Calculated properties

Crystal	Case	Method	Remark	Result
amorphous carbon-doped silicon oxide (SiCOH) with a methyl/Si molar ratio of two thirds (represented by Si$_{27}$C$_{18}$O$_{45}$H$_{54}$)	reaction Si-CH3 + CH3OH → Si-OCH3 + CH4 of one molecule with one Si-CH3 bond, mean over 3 typical bonds	PBE0-D3(BJ) on r²SCAN+rVV10 geometries	the same calculation in r2SCAN+rVV10 missed its lab check on reaction energies; the glass is a bond-switching model	ΔE$_{rxn}$ (vs. free molecule + empty glass, by-product removed to the gas phase, negative = favourable) -1.15 eV
clean (110) surface of molybdenum	reaction tBuCOOH → C5H9O2* + H* (by C-H scission; tBuCOOH = pivalic acid), 1.12 nm² cell	r²SCAN+rVV10	not checked against measurements	reaction energy from the separated reactants to the adsorbed products, with the surface annealed -2.17 eV
the reaction cyclo[CH2CH2CH2CH2CH2CH2]* → cyclo[CH2CH2CH2CH2CH2CH]* + H* on Ru(10-11)	-	rev-vdW-DF2	not checked against measurements	reaction energy with each species adsorbed separately -0.34 eV
SiClI$_2$(ads) → SiClI(ads) + I(ads) on Si-terminated IrSi(011) (axes b < a < c)	-	r²SCAN+rVV10//rev-vdW-DF2	not checked against measurements	reaction energy with each species adsorbed separately -0.83 eV
amorphous SiO$_2$ with 4.1 OH/nm²	reaction O-H* + Ru(EtCp)2 → O-Ru(EtCp)* + EtCpH (Ru(EtCp)2 = bis(ethylcyclopentadienyl)ruthenium) at a full inhibitor layer of butanoic acid (bound by nPrCOOH + OH* → C4H7O2* + H2O; 3.4 per nm²), less one molecule per cell,, 1.45 nm² cell	rev-vdW-DF2//r²SCAN+rVV10	not checked against measurements; one patch of a glass that a learned potential made; the slab has a lower form	reaction energy with the products still adsorbed, referenced to the separated reactants 0.53 eV
CH$_2$CHCHCCHCH* dissociation into CHCHCCHCH* and CH$_2$* on Cu(111)	-	optB88-vdW//rev-vdW-DF2	not checked against measurements	reaction energy with each species adsorbed separately 1.45 eV
amorphous Al$_2$O$_3$ with 7.2 OH/nm²	reaction O-H* + MoCl5 → O-MoCl4* + HCl at a full inhibitor layer of acetic acid (bound by AcOH + OH* → C2H3O2* + H2O; 5.4 per nm²), 1.11 nm² cell	rev-vdW-DF2//r²SCAN+rVV10	not checked against measurements; a product has no bond to the surface, and might desorb; a surface atom is drawn up, over an unknown barrier; one patch of a glass that a learned potential made; other bonds change too; the reference layer relaxed to a lower form; the slab has a lower form	reaction energy with the products still adsorbed, referenced to the separated reactants 0.84 eV; energy of the separated products relative to the separated reactants 1.08 eV
formation of MoCl$_2$* and NH$_3$* from Mo(NH$_3$)Cl$_2$* on the Mo/N-terminated (001) facet of β-phase Mo$_2$N	-	optB88-vdW//rev-vdW-DF2	this method puts whole depositions too far uphill; the program warned about an electronic state	reaction energy with each species adsorbed separately -0.02 eV
(2×1)-reconstructed Si(100) surface with each dimer atom capped by a single F	etch step (*Si)CF3 + F2(g) → *SiF + CF4(g) (F2 breaking the last C-Si back bond; once the site has reacted with 2 F2; C in place of the reacting Si atom), 1.18 nm² cell	RPBE//r²SCAN+rVV10	not checked against measurements; may include the relief of strain in an etched pit	energy of the separated products relative to the separated reactants -6.73 eV
amorphous Si$_3$N$_4$ slab terminated by F (4.3 per nm²) and NH (4.3 per nm²)	reaction BuSH → SBu* + H* (by S-H scission, opening one of the surface's Si-N bonds; BuSH = butanethiol), 1.16 nm² cell	rev-vdW-DF2//r²SCAN+rVV10	not checked against measurements; its edge-sharing tetrahedra may be unusually reactive; one patch of a glass that a learned potential made; the slab has a lower form	reaction energy with the products still adsorbed, referenced to the separated reactants -0.59 eV
RuH$_2$* → RuH* + H* on the Al-terminated RuAl(100) surface	-	optB88-vdW//rev-vdW-DF2	this method puts whole depositions too far uphill	reaction energy with each species adsorbed separately 0.78 eV
surface step WCl$_5$* + B* → WCl$_4$* + BCl* on the (110) face of tungsten	-	rev-vdW-DF2	this method puts whole depositions too far uphill	reaction energy with each species adsorbed separately -0.31 eV
borophosphosilicate glass with three B and two P to 14 Si (modelled as Si28B6P4O75)	reaction B-O + HCl → B-Cl + H-O of one molecule with one B-O bond, at one 1.37 Å bond picked for a low transition state, with the attacked B bonded to 3 O, and the leaving O to 1 B and 1 Si at an angle of 118° to the bond	r²SCAN on r²SCAN+rVV10 geometries	the same calculation in r2SCAN+rVV10 missed its lab check on reaction energies; the glass is a bond-switching model; the attacked bond doesn't fully break	ΔE$_{rxn}$ (vs. free molecule + empty glass, negative = favourable) 0.65 eV
the reaction RhCl(CO)* → RhCl* + CO* on Rh(111) precovered with 7.9 O per nm²	1.01 nm² cell	r²SCAN+rVV10//rev-vdW-DF2	this method puts whole depositions too far uphill; the layer rearranges into a higher form than its reference, and a lower one may exist; the search may have missed a lower arrangement of the layer; the slab's lower magnetic state isn't used	reaction energy with each species adsorbed separately 0.35 eV
CH$_2$NHC* dissociation to CH$_2$NC* + H* on Ni-terminated δ-Ni$_2$Si(100) (cell axes ordered b < a < c)	-	optB88-vdW//rev-vdW-DF2	not checked against measurements	reaction energy with each species adsorbed separately -0.36 eV
bixbyite In$_2$O$_3$(111) with a bridging hydroxyl coverage of 3.4 OH/nm²	reaction O-H* + O-InMe2* → (O)2InMe* + CH4 (later ligand exchange; following O-H* + InMe3 → O-InMe2* + CH4; the grafted In is bonded to one O and one OH of the surface), 1.78 nm² cell	rev-vdW-DF2//r²SCAN+rVV10	not checked against measurements	E$_{rxn}$ to fully separated products 0.70 eV; ΔE$_{rxn}$ (separated products, best site found) 0.42 eV; E$_{rxn}$, adsorbed final state, no desorption 0.54 eV; energy required to desorb the gaseous product 0.15 eV
decomposition of surface-bound CH$_3$CCH$_2$ to surface-bound CH$_2$CCH$_2$ and hydrogen adatom on Co(0001)	-	RPBE//rev-vdW-DF2	not checked against measurements; the program warned about an electronic state	reaction energy with each species adsorbed separately 0.21 eV
the reaction AlH2(EtCp)* → AlH2* + (EtCp)* on Al/Ni-terminated NiAl(110)	-	RPBE//rev-vdW-DF2	this method puts whole depositions too far uphill	reaction energy with each species adsorbed separately 0.92 eV
2×1 reconstruction of the clean Ge(001) surface	reaction Al (adatom) + Ge (top layer) → Al (top layer) + Ge (adatom) (an adatom's exchange into the top layer), 2.56 nm² cell	r²SCAN+rVV10	not checked against measurements	reaction energy 0.07 eV; reaction energy for forming the product at the most favorable site found -0.05 eV
scission of CH$_2$C* into CHC* and H* on Si-terminated MnP-type RhSi(011) (cell axes ordered b < a < c)	-	rev-vdW-DF2	not checked against measurements	reaction energy with each species adsorbed separately 0.24 eV
reaction Mo(N(CH3)2)* → Mo* + N(CH3)2* on Si-terminated tetragonal MoSi2(112)	-	rev-vdW-DF2	this method puts whole depositions too far uphill	reaction energy with each species adsorbed separately 0.32 eV
decomposition of surface-bound CCN to CN* and a carbon adatom on Si-terminated C54 TiSi$_2$ (111)	-	r²SCAN+rVV10//rev-vdW-DF2	not checked against measurements; the surface itself rearranges	reaction energy with each species adsorbed separately 0.58 eV
amorphous HfO2 with 6.7 OH per nm²	reaction O-H* + O-Hf(C5H5)(NMe2)2* → (O)2Hf(C5H5)(NMe2)* + HNMe2 (later ligand exchange; following O-H* + HfCp(NMe2)3 → O-Hf(C5H5)(NMe2)2* + HNMe2; the grafted Hf is bonded to one O and one OH of the surface), 1.19 nm² cell	rev-vdW-DF2//r²SCAN+rVV10	not checked against measurements; one patch of a glass that a learned potential made	E$_{rxn}$ to fully separated products -0.52 eV; E$_{rxn}$, adsorbed final state, no desorption -0.24 eV
Hf$_2$Si$_2$O$_5$N$_2$ glass	reaction Hf-O + H2O → Hf-OH + H-O of one molecule with one Hf-O bond, at one 2.36 Å bond picked as typical, with the attacked Hf bonded to 6 O and 1 N, and the leaving O to 3 Hf at angles of 91° and 124° to the bond	r²SCAN on r²SCAN+rVV10 geometries	the same calculation in r2SCAN+rVV10 missed its lab check on reaction energies; a learned potential made the glass; other bonds change too; the search is unsure in glasses with a metal	ΔE$_{rxn}$ (vs. free molecule + empty glass, negative = favourable) 1.05 eV
the reaction SiClN(CH3)2* → N(CH3)2* + SiCl* on Si-terminated NbSi2(10-12)	-	rev-vdW-DF2	not checked against measurements	reaction energy with each species adsorbed separately -0.35 eV
conversion of Al(CH$_3$CH(CH$_2$)CH$_3$)3 and TiBr$_4$ into Al(CH$_3$CH(CH$_2$)CH$_3$)3Br and TiBr$_3$ (all adsorbed) on the aluminum-terminated (110) face of Al$_3$Ti	-	RPBE//rev-vdW-DF2	this method puts whole depositions too far uphill; the program warned about an electronic state	reaction energy with each species adsorbed separately -0.23 eV
CCHCCHCO* dissociation into CHCCHC* and CO* on Ni(111)	-	rev-vdW-DF2	not checked against measurements	reaction energy with each species adsorbed separately -0.75 eV
otherwise adsorbate-free Si$_{0.75}$Ge$_{0.25}$(001) 2×1 surface, epitaxially strained to Si (−1.0%)	reaction Cl* + H* → HCl(g) (recombinative desorption) at the two atoms of one dimer (Si-Cl and Si-H), 2.36 nm² cell	HSE06-D3(BJ)//r²SCAN+rVV10	not checked against measurements; one random arrangement of the alloy	E$_{rxn}$ to fully separated products 2.78 eV
dissociation of an adsorbed C6 chain into CCCCC* and C* on the Ir(211) surface	chain-C6: a chain of bare carbon atoms	optB88-vdW//rev-vdW-DF2	not checked against measurements	reaction energy with each species adsorbed separately -0.72 eV
loss of one I atom from adsorbed SiH$_2$I$_2$ to the surface, forming SiH$_2$I* and I*, on Si-terminated WSi$_2$(112) in the tetragonal phase	-	r²SCAN+rVV10//rev-vdW-DF2	not checked against measurements	reaction energy with each species adsorbed separately -1.54 eV
the reaction MoO2Cl2* + SiH3* → MoO2Cl* + SiH3Cl* on Si-terminated Mo5Si3(110)	-	RPBE//rev-vdW-DF2	this method puts whole depositions too far uphill	reaction energy with each species adsorbed separately -0.13 eV
amorphous Ta2O5 with 4.7 OH per nm²	reaction Ru(tmm)(CO)3 → Ru(tmm)(CO)2* + CO (Ru(tmm)(CO)3 = tricarbonyl(trimethylenemethane)ruthenium) at a full inhibitor layer of trimethoxy(propyl)silane (bound by Si(nPr)(OMe)3 + H* → SiC5H13O2* + CH4O; 1.6 per nm²), 1.27 nm² cell	rev-vdW-DF2//r²SCAN+rVV10	not checked against measurements; one patch of a glass that a learned potential made; the slab has a lower form	reaction energy with the products still adsorbed, referenced to the separated reactants 0.63 eV; energy of the separated products relative to the separated reactants 0.93 eV